First-principles data

With transition-state theory on r2SCAN+rVV10, we obtain for the reaction H2(g) + Cl* → H* + HCl(g) (exchange with a surface group; the two bonds swap partners) at a surface Si atom on Si(001) surface with a 2×1 surface unit cell and Cl termination (A = 2.36 nm² per surface cell) (remark: not checked against measurements) a log rate (base 10, s⁻¹ per free site) with the gas at 1 Torr as the initial state, at 400 °C of -10.6, a log rate (base 10, s⁻¹ per free site) with the gas at 1 Torr as the initial state, at 600 °C of -7.2, a log rate (base 10, s⁻¹ per free site) with the gas at 1 Torr as the initial state, at 800 °C of -5.1 and a log rate (base 10, s⁻¹ per free site) with the gas at 1 Torr as the initial state, at 1000 °C of -3.5.
With DD-PBE0 on r2SCAN+rVV10 geometries, we obtain for a rocksalt MgO/BeO (001) superlattice (4 and 2 cation planes in turn, stress-free, space group Pmn21) (remark: not checked against measurements; the rock-salt cell is probably only metastable) a calculated bandgap energy of 7.74 eV.
Calculations on the gas-phase dissociative ionization e⁻ + SnMe3(NMe2) → SnMe2(NMe2)⁺ + CH3 + 2 e⁻ with PBE0-D3(BJ)//ωB97X-D3(BJ) (remark: not checked against measurements) yield a thermochemical threshold at 0 K of 8.70 eV.
With DFT (r2SCAN), we obtain for B substituting for Si at the coincidence interface of Si-terminated CoSi2(111) with Ta-terminated WC-type TaN(0001) (substituting for Si 1.2 Å from the interface plane, one solute atom per 0.86 nm², matched at 7:12 surface cells, rotated by 10.9°, TaN strained by -2.2% and -2.2%) (remark: not checked against measurements; an idealized interface, with no sites tried inside the TaN) a segregation energy from substitutional solution in the CoSi2 bulk (negative when the solute is bound) of -1.76 eV.
With r2SCAN on PBEsol geometries, we obtain for random substitution of aluminum by nickel in trigonal Ni2Al3 [P-3m1, no. 164] (Al-site fraction 5%, overall site fraction 3.0/100) a Fermi-level DOS per atom of 0.33 states/(eV atom).
Calculations on the reaction Mo(N(CH3)2)2(NH3)* → Mo(HN(CH3)2)(N(CH3)2)(NH2)* on Mo/N-terminated β-Mo2N(001) with rev-vdW-DF2 (remark: close to its periodic image, so may depend on the cell's size; further bonds break past the saddle) yield a stretched N-H bond length in the TS geometry (bond breaking) of 1.43 Å, a r(N···H) of the newly forming bond in the transition structure of 1.22 Å, a ν_imag of the transition state (magnitude, slab frozen) of 841 cm⁻¹, a transition-state net Bader charge of the adsorbate of -0.32 e and a change in forward activation energy on including zero-point energy of -0.14 eV.
Calculations on substitutional Y on the Hf site with a paired O vacancy at the 180° domain boundary on the (100) plane in polar Pca2₁ Hf0.5Zr0.5O2 (with the tetragonal pattern reversed and the polar layers in register, cations ordered in planes that alternate along c, charge +1, defect at (0, 0, 0) and (0.25, -0.25, -0.25) of the non-polar parent's cell, 3-fold O site, one defect per 51 Å² of wall, wall moving with oxygen crossing the cation plane) with r2SCAN on r2SCAN+rVV10 geometries (remark: not checked against measurements) yield a pristine-wall migration barrier for the same area of wall of 0.105 eV.
Calculations on an isolated slab with 8 metal-atom layers built from bulk P42/nmc Hf0.5Zr0.5O2 in the (110) orientation (indices in the a, b, c = 3.6, 3.6, 5.2 Å setting, Hf/Zr alternating plane by plane, adsorbate-free) with one-shot HSE06 on r2SCAN+rVV10 orbitals and geometries (remark: not checked against measurements; it may have no barrier to the lower form; only metastable; the k-mesh can miss a band edge) yield a bulk-referenced electron affinity (average of the two surfaces) of 2.67 eV.
Calculations on the gas-phase protolysis Pt(CH3)2(CO)2 + HCl → Pt(CH3)Cl(CO)2 + CH4 with ωB97X-D3(BJ) yield a reacting Pt-C bond length in reactant 1 of 2.09 Å, a Mayer bond index for the Pt-C bond that reacts in the first reactant of 0.88, a q_Hirshfeld(Pt) in the first reactant of 0.27 e, a length of the reacting H–Cl bond in the second reactant of 1.28 Å and a MBO of the reacting H–Cl bond in reactant 2 of 0.99.
Calculations on the reaction O-H* + HfCl4 → O-HfCl3* + HCl at a full inhibitor layer of aniline (bound by aniline + OH* → C6H6N* + H2O; 4.2 per nm²), less one molecule per cell, on native copper oxide modeled as Cu2O(100) with 5.6 bridging OH nm⁻² (cell footprint 1.43 nm², gas pressure set to 10 Pa) with transition-state theory on HSE06-D3(BJ)//r2SCAN+rVV10 (remark: not checked against measurements; with estimated vibrations) yield an Arrhenius Ea of the reaction from the adsorbed state at 250 °C of 0.82 eV, a log10 k_fwd (k_fwd in s⁻¹, adsorbed reactant) at 250 °C of 5.3, a log10 of the rate constant of the reverse reaction in s⁻¹ at 250 °C of 11.7 and a log10 of the reactive sticking coefficient at 250 °C of 0.0.
Calculations on the gas-phase dissociative ionization e⁻ + AsCl2(SMe) → AsCl2 + SMe⁺ + 2 e⁻ with B2GP-PLYP-D3(BJ)//ωB97X-D3(BJ) (remark: not checked against measurements) yield a thermochemical threshold at 0 K of 11.61 eV.
Calculations on the gas-phase reaction Ru(CO)4(NH3) → Ru(CO)4 + NH3 with PBE0-D3(BJ) yield an initial-state Ru-N bond length for the ligand that is lost of 2.208 Å, a Wiberg-Mayer bond order to the leaving group (total) of 0.32, a compliance-based force constant of the bond that breaks of 137 N/m, a q_Bader(leaving ligand) in the reactant of 0.17 e and an electronic bond dissociation energy without fragment relaxation of 169 kJ/mol.